{"formula": "(10-14) surface of NiCl2 with one extra NiCl2 unit", "case": "reaction Ni(hfac)* + Cl* → NiCl(hfac)(g) at the added Ni atom (originally bonded to 4 Cl), surface area of 1.44 nm² per cell", "xc": "HSE06-D3(BJ)//r2SCAN+rVV10", "remark": "not checked against measurements", "energy required for desorption of the etch product [eV]": 1.75}
{"formula": "3-atom tungsten nucleus on the clean distorted cubic TaN(100) surface", "xc": "PBEsol", "remark": "a soft, vacancy-free slab, unlike the real crystal; the same calculation in r2SCAN+rVV10 missed its lab check; reactions weren't searched for, so a lower one may exist", "energy of the configuration with broken surface bonds relative to the lowest-energy intact one [eV]": -0.63}
{"formula": "gas-phase ion-pair formation e⁻ + Me-amd → CH3NC(CH3)N⁺ (rearranged) + CH3⁻ + e⁻", "case": "parent molecule: the neutral radical of the N,N'-dimethylacetamidinato ligand", "xc": "ωB97M-V//ωB97X-D3(BJ)", "remark": "not checked against measurements", "thermochemical reaction threshold ΔE(0 K) [eV]": 9.76}
{"formula": "Pt7Cu", "sg": "Fm-3m", "case": "(111) top surface, current in that plane and perpendicular to [10-1], single crystal with fully diffuse surfaces", "xc": "r2SCAN + a Boltzmann size-effect model", "remark": "not checked against measurements; its bulk resistivity comes from a calculation that missed its lab check", "electrical resistivity as a 5 nm thin film at 295 K [uOhm cm]": 13.2, "electrical resistivity as a 10 nm thin film at 295 K [uOhm cm]": 11.6, "electrical resistivity as a 20 nm thin film at 295 K [uOhm cm]": 10.8}
{"formula": "TiN (100), bare", "case": "reaction [C2H5S]* + Ru(tmm)(CO)3 → [C2H5S]Ru(tmm)(CO)2* + CO (Ru(tmm)(CO)3 = tricarbonyl(trimethylenemethane)ruthenium) at a full inhibitor layer of ethanethiol (bound by EtSH → C2H5S* + ½ H2; 5.0 per nm²), cell footprint 1.78 nm², gas pressure set to 10 Pa", "xc": "transition-state theory on r2SCAN+rVV10", "remark": "not checked against measurements; an unconfirmed saddle; other bonds change too; with estimated vibrations", "log10(k_rev/s⁻¹) at 250 °C": 5.9, "decadic logarithm of the reaction probability per incident molecule at 250 °C": -22.9}
{"formula": "LaPdSn2", "sg": "Cmcm", "case": "r2SCAN structure, axes a < c < b", "xc": "r2SCAN", "product of bulk resistivity and electron mean free path for current along a, with constant mean free path [×10⁻¹⁶ Ω m²]": 16.8, "ρ₀λ product along b (constant mean free path approximation) [×10⁻¹⁶ Ω m²]": 32.3, "ρ₀λ product along c (constant mean free path approximation) [×10⁻¹⁶ Ω m²]": 15.3, "ρ×λ figure of merit (constant mean free path, from the isotropic average of the conductivity tensor) [×10⁻¹⁶ Ω m²]": 19.2}
{"formula": "indium gallium zinc oxide (InGaZnO4)", "sg": "P2/m", "case": "Au(Ga) center, Ga and Zn ordered in rows, charge +1, spin 1/2, about Cs symmetry, nucleus: Ga with 5 O at 1.89 to 2.10 Å, 2.1 Å from the atom with the most spin", "xc": "r2SCAN on HSE06 geometries", "nuclear quadrupole coupling constant (NQCC) of gallium-69 [MHz]": 19.5, "site spin magnetisation (Voronoi-cell integration) [electrons]": -0.005}
{"formula": "gas-phase reaction InMe2(dmp) + H2O → InMe(OH)(dmp) + CH4", "case": "dmp: 3-dimethylaminopropyl", "xc": "CCSD(T)//PBE0-D3(BJ)", "remark": "not checked against measurements; the barrier from the reactants' complex may be much higher", "apparent enthalpy barrier of the single step at 298 K, relative to infinitely separated reactants [kJ/mol]": 71.1}
{"formula": "reaction of adsorbed HCl with adsorbed O to give adsorbed OH and adsorbed Cl on Si-terminated IrSi(011) (lattice constants b < a < c)", "xc": "harmonic transition-state theory on rev-vdW-DF2", "remark": "this method missed its lab check on barriers", "lg(k_f/s⁻¹) at 200 °C, site-normalised, unit coverages": 11.4, "lg(k_f/s⁻¹) at 300 °C, site-normalised, unit coverages": 11.7, "lg(k_f/s⁻¹) at 400 °C, site-normalised, unit coverages": 11.9, "log₁₀(k_−1/s⁻¹), reverse step, per site with θ = 1 for each reacting adsorbate, T = 300 °C": -8.3}
{"formula": "cubic boron nitride", "case": "H(N) center, q = -2, H displaced from the lattice site on relaxation, similar to a vacancy–interstitial complex, without phonon–carrier scattering", "xc": "PBEsol (partly with r2SCAN force constants) + T-matrix and Boltzmann transport", "remark": "the same calculation in r2SCAN missed its lab check on dopants that give free carriers; the defect's scattering is probably a little low; from a small supercell, whose images affect the defect strongly; rough, as a distortion around the defect is nearly unstable", "defect concentration at which κ_latt(300 K) is 10% below its defect-free value [cm^-3]": 4.5e+18, "defect concentration at which κ_latt(300 K) is 50% below its defect-free value [cm^-3]": 5.9e+19}
{"formula": "otherwise H-saturated Si(110)", "case": "reaction GeH4(g) → GeH3* + H* (dissociative adsorption) at two bonded surface atoms (bare Si and bare Si), A = 1.25 nm² per surface cell", "xc": "transition-state theory on HSE06-D3(BJ)//r2SCAN+rVV10 with a CCSD(T) cluster correction", "remark": "r2SCAN+rVV10 missed its lab check on barriers", "base-10 logarithm of the per-site rate (s⁻¹, per free site) of barrier crossing from the gas at 1 Torr and 400 °C": 0.7, "base-10 logarithm of the per-site rate (s⁻¹, per free site) of barrier crossing from the gas at 1 Torr and 600 °C": 1.2, "base-10 logarithm of the per-site rate (s⁻¹, per free site) of barrier crossing from the gas at 1 Torr and 800 °C": 1.6, "base-10 logarithm of the per-site rate (s⁻¹, per free site) of barrier crossing from the gas at 1 Torr and 1000 °C": 1.9, "log10 of the surface reaction rate constant in s⁻¹, starting from the adsorbed state, at 400 °C": 8.2, "log10 of the surface reaction rate constant in s⁻¹, starting from the adsorbed state, at 600 °C": 9.1}
{"formula": "amorphous SiO2 sandwiched between Mo(110) electrodes with 1.8 additional O atoms/nm²", "case": "Si atom (bonded to 2 O at 1.66 to 1.73 Å and 3 Mo at 2.38 to 2.97 Å; 2.0 Å into the amorphous SiO2 from the electrode's outer plane) in a stack", "xc": "r2SCAN ΔSCF", "remark": "atoms' shifts narrowly missed their lab check; one small model of the interface; the stack has a lower, rebuilt form; the oxide's binding energies are probably too high", "Si 2p BE (vs. E_F, calibrated to one measured line) [eV]": 100.87}
{"formula": "CHF3 on β-Si3N4(0001) (6.0 F/nm², 6.0 NH/nm²)", "case": "coverage 0.67 × 10¹⁴ cm⁻², molecular state", "xc": "r2SCAN+rVV10", "net charge of the adsorbed species by Bader partitioning [e]": -0.01, "vacuum energy level shift on adsorption [eV]": 0.35}
{"formula": "NbAs", "sg": "I41md", "case": "free-standing 0.81 nm diameter [100] nanowire, 10 atoms per repeat, as Nb5As5, 300 K, current along the wire", "xc": "PBEsol + non-self-consistent spin-orbit coupling on rescaled r2SCAN geometries", "remark": "not checked against measurements; very sensitive to the Fermi level", "ballistic conductance at -0.2 eV relative to the Fermi level [G₀]": 3.07, "ballistic conductance at -0.1 eV relative to the Fermi level [G₀]": 2.05, "ballistic conductance at +0.1 eV relative to the Fermi level [G₀]": 3.68, "ballistic conductance at +0.2 eV relative to the Fermi level [G₀]": 3.97}
{"formula": "substitutional As at a site 4.6 Å below the Mo(100) surface", "xc": "r2SCAN+rVV10 on rescaled rev-vdW-DF2 geometries", "remark": "the same calculation in rev-vdW-DF2 missed its lab check on pure metals", "E_subst for As replacing Mo, with μ(As) = E(AsH3, gas) − (3/2)E(H2, gas) and μ(Mo) = E(solid Mo) per atom [eV]": 0.11}
{"formula": "gas-phase dissociative electron attachment e⁻ + GaH2(OEt) → GaH(OEt) + H⁻", "xc": "B2GP-PLYP-D3(BJ)//ωB97X-D3(BJ)", "remark": "not checked against measurements", "thermochemical reaction threshold ΔE(0 K) [eV]": 2.79}